We ran detailed balance with unit sticking on rev-vdW-DF2 on NO(ads) on Ir(100) (remark: this method missed its lab check on binding energies) and found that its log10 of the rate constant for desorption in s⁻¹ at 200 °C is -10.4, its log10 of the rate constant for desorption in s⁻¹ at 300 °C is -5.7 and its log10 of the rate constant for desorption in s⁻¹ at 400 °C is -2.5.

When the reactant complex of the gas-phase abstraction Rh(EtCp)(CO)2 + F → Rh(cyclo[C(CH2CH2)CHCHCHCH])(CO)2 + HF (multiplicity: doublet) is calculated with ωB97X-D3(BJ), the scissile C–H bond distance is 1.10 Å, the Mayer bond order of the C–H bond broken in the reaction is 0.96, the d(F–H) for the bond formed by the reaction is 2.47 Å and the F-H MBO (bond formed on reaction) is 0.03.

When the etch step (*NH)Si(CH3)3 + H2O(g) → *NH2 + Si(CH3)3(OH)(g) (H2O breaking the last Si-N back bond) on single-silanol-terminated (101) surface of α-cristobalite SiO$_{2}$ with a hydroxyl density of 4.9 nm⁻² (simulation box with 1.63 nm² in-plane area) is calculated with r2SCAN+rVV10, the E$_{HOMO}$ − E$_{vac}$ of the slab before reaction is -6.77 eV, the lowest unoccupied level of the slab relative to the vacuum level before reaction is -1.38 eV and the out-of-plane dipole change per cell at the transition state (relative to the surface before reaction, positive outwards) is 0.08 e Å.

We ran r2SCAN with half a core hole on an O atom (neighbours Ga at 1.87 Å (which has 5 O), Zn at 1.91 Å (4 O), Zn at 1.96 Å (4 O)) in amorphous Ga-Zn oxide (Ga:Zn = 1:5) (defect-free, quenched sample 1, 1 eV broadening, energy scale calibrated to ZnO's measured peak) (remark: not checked against measurements; a learned potential made the glass) and found that its O K-edge absorption cross section at the 1st of 2 peaks is 1.24 Mb and its maximum cross-section σ$_{max}$ of O K-edge absorption peak 2 of 2 is 0.89 Mb.

When interstitial H in amorphous In-Sn-Zn-O with an In:Sn:Zn atomic ratio of 3:1:2 (145-atom model no. 3, E$_{F}$ = E$_{CBM}$, chemical potential from ½H$_{2}$) is calculated with DD-PBE0 (remark: a learned potential made the glass; not checked against measurements), the formation energy at the most stable site in charge state +1 is -1.04 eV, the E$_{form}$ at the most stable site (q = -1, hydride only for q = -1) is 0.89 eV and the defect formation energy at the lowest-energy site (q = -1, OH beside two trapped electrons) is -0.07 eV.

When a bilayer of GaSe-type Ga2SSe (S-Ga-Ga-Se from the bottom) in AbbA CbbC stacking (stacking listed bottom to top, anions in uppercase) is calculated with optB86b-vdW (remark: not checked against measurements; sensitive to the choice of valence shells), the ΔE relative to AbbA BaaB stacking is -1.51 meV per unit cell and the interlayer gap Δz between the interfacial atomic planes is 3.153 Å.

When a pair made of a substitutional arsenic impurity at the nitrogen site and a substitutional magnesium impurity at the gallium site in wurtzite GaN (charge 0, spin 1/2, about C3v symmetry, nucleus: Ga with 3 N at 1.92 to 1.94 Å and 1 As at 2.29 Å, 2.29 Å from the atom with the most spin, mean of 3 alike) is calculated with HSE06 hybrid DFT (remark: the isotropic part lacks core polarization), the ⁶⁹Ga principal hyperfine coupling constant (smallest in magnitude) is -28.2 MHz, the ⁶⁹Ga A-tensor eigenvalue of intermediate magnitude is -42.5 MHz and the gallium-69 hyperfine parameter along the principal axis of strongest coupling is -43.3 MHz.

When the reaction O-H* + SiH3(NiPr2) → O-SiH3* + HNiPr2 (first ligand exchange) on hydroxyl-terminated hexagonal La$_{2}$O$_{3}$(0001) with a surface OH density of 10.0 nm⁻² (slab model with a 1.20 nm² lateral cell) is calculated with ωB97M-V//r2SCAN+rVV10 (remark: not checked against measurements), the binding energy before reaction (negative if bound) is -0.77 eV, the net reaction energy including product desorption, from separated reactants to separated products is -1.13 eV, the product-complex energy relative to the separated reactants (products adsorbed, not yet desorbed) is -1.55 eV and the energy of desorption of the gaseous product is 0.43 eV.